Calculated properties

crystal & space group & method & result \\
\hline
trigonal NbTaTiC3 & #156 & PET-OMat-S (machine-learned potential) & c44 196.4 GPa; maximum zone-centre phonon frequency ω_max of the modelled cell 632.8 cm^-1 \\
Rb2NaAuO & P4/mmm & SevenNet-l3i5 (machine-learned potential) & c44 11.79 GPa; maximum zone-centre phonon frequency ω_max of the modelled cell 367.7 cm^-1; Poisson's ratio (Voigt–Reuss–Hill average) 0.226; longitudinal sound velocity vl (polycrystalline) 2.698 km/s; polycrystalline shear wave velocity 1.605 km/s; elastic Debye temperature θD 170.4 K \\
Janus SnSSe & - & DFT (LDA) & c44 16.59 GPa; Poisson's ratio (Voigt–Reuss–Hill average) 0.283 \\
trigonal ordered Ta0.5Nb0.5C & #164 & SevenNet-0 (machine-learned potential) & c44 103.6 GPa; maximum zone-centre phonon frequency ω_max of the modelled cell 636.4 cm^-1 \\
tetragonal Zn4SSe2Te & #121 & MACE-MPA-0 (machine-learned potential) & c44 37.23 GPa \\
NiAgCu2 & I4/mmm & EAM (force field) & c44 44.69 GPa \\